Calculated properties

HSE06 run on tetragonal MnPt7 [#139], Fe dopant on a Mn site, 1 in 4 (remark: doubtful) finished: net spin moment of the cell = 9.018 μB
PBEsol run on orthorhombic O5RuW [#38], N dopant on an O site (next to 1 Ru and 2 W), under -0.75% of biaxial strain in the (100) plane (on the ordered crystal's own axes), 20% N finished: lattice constant a = 3.754 Å, lattice constant b = 3.880 Å, lattice constant c = 12.20 Å, mean distance from the doped site to its 3 nearest neighbours = 1.970 Å, change in volume per atom = 0.464 %